Simulation summary

Crystal; Space group; Theory; Result
monoclinic C5H7ClNO4PZn; P21/c; r2SCAN+rVV10; "mean Bader charge (N) -1.37 e; mean Bader charge (H) 0.27 e; mean Bader charge (Zn) 1.35 e; mean Bader charge (C) 0.20 e; mean Bader charge (P) 3.88 e; mean Bader charge (O) -1.51 e"
tetragonal Fe2Pd9Zn; P4/mmm; r²SCAN; "mean Bader charge (Fe) 0.85 e; mean Bader charge (Pd) -0.25 e; mean Bader charge (Zn) 0.55 e"